r2SCAN meta-GGA gives P on In's site next to Se on P's site in zinc-blende InP in F-43m (charge +1) (remark: such values missed their lab check, which had only other elements; one k-point can split like atoms by about 0.3 eV) an initial-state P 2p core-level binding energy shift relative to the pristine crystal for an atom 1.6 Å from the defect center of 1.56 eV, a ΔEB(P 2p) relative to the perfect crystal (initial state, mean of 3 atoms 3.1 Å from the defect centre) of 0.88 eV, a ΔEB(In 3d) relative to the perfect crystal (initial state, mean of 3 atoms 3.4 Å from the defect centre) of 0.29 eV, a ΔEB(In 3d) relative to the perfect crystal (initial state, mean of 6 atoms 4.3 Å from the defect centre) of 0.46 eV and a ΔEB(P 2p) relative to the perfect crystal (initial state, mean of 3 atoms 5.3 Å from the defect centre) of 0.14 eV.
r2SCAN meta-GGA predicts that the vacancy–tellurium complex (VGa–TeP) in zinc blende GaP in No. 216 (q = -2) (remark: such values missed their lab check, which had only other elements; one k-point can split like atoms by about 0.3 eV) has a ΔEB(P 2p) relative to the perfect crystal (initial state, mean of 3 atoms 2.7 Å from the defect centre) of -1.38 eV, a ΔEB(Ga 2p) relative to the perfect crystal (initial state, mean of 3 atoms 3.2 Å from the defect centre) of -0.37 eV, a ΔEB(Ga 2p) relative to the perfect crystal (initial state, mean of 6 atoms 3.9 Å from the defect centre) of -0.71 eV and a ΔEB(Ga 2p) relative to the perfect crystal (initial state, mean of 3 atoms 4.6 Å from the defect centre) of -0.75 eV.